DFT results

compound & system & theory & remark & density of atomic contacts across the interface between film-side O and electrode-side Ni [per nm²] & length of the shortest contact between oxygen in the film and nickel in the electrode [Å] & average O–Ni contact length (O in the film, Ni in the electrode) [Å] & density of atomic contacts across the interface between film-side K and electrode-side O [per nm²] & length of the shortest contact between potassium in the film and oxygen in the electrode [Å] & average K–O contact length (K in the film, O in the electrode) [Å] \\
\hline
short-circuited LaNiO$_{3}$/KNbO$_{3}$/LaNiO$_{3}$ (001) capacitor with a tetragonal P4mm film and NiO$_{2}$-terminated electrodes & 17 cation planes thick, ending in KO, cubic perovskite LaNiO3 strained to fit the film, abrupt single-domain model, at the interface that the polarization points away from & r2SCAN+rVV10 & not checked against measurements & 6.3 & 1.78 & 1.78 & 25.4 & 2.85 & 2.85 \\